Simulation summary

## clean NiSi(010) (Pnma setting, b the shortest axis), surface Ni atom (bonded to 5 Si, and to W of the adsorbate; 0.1 Å below the adsorbate-free surface's top heavy atom) beside reacted WCl6 (split into Cl4W (on Ni and Si) and 2 × Cl (on Si)), adsorbed at a surface density of 0.89 × 10¹⁴ per cm²
r2SCAN ΔSCF on r2SCAN+rVV10 geometries results
remark: its lab check passed, but had no case like this; the thin slab distorts; the surface is metastable, as it has a lower form; its calibration, in a metal, may not carry over; other products may be lower
Ni 2p3/2 XPS peak position on a Fermi-referenced binding-energy scale calibrated with one measured line: 853.23 eV

## bare NiAl(110), surface Ni atom (bonded to 6 Al and 4 Ni, and to W of the adsorbate; 0.2 Å below the adsorbate-free surface's top heavy atom) beside intact adsorbed WCl5, coverage 1.08 per nm²
PBEsol ΔSCF on r2SCAN+rVV10 geometries results
remark: its lab check passed, but had no case like this
Ni 2p3/2 XPS peak position on a Fermi-referenced binding-energy scale calibrated with one measured line: 852.98 eV
ΔBE(Ni 2p3/2) vs. the substrate peak: 0.11 eV